We ran PET-OMAD-S (machine-learned potential) on Mo2S3Te (P-6m2, no. 187) (ordered P3m1 structure with 12% unlike-atom pairs) (remark: doubtful: it includes the strain energy of another functional's geometry) and found that its energy relative to the P3m1 ordering with 14% unlike pairs is 6.922 meV atom⁻¹.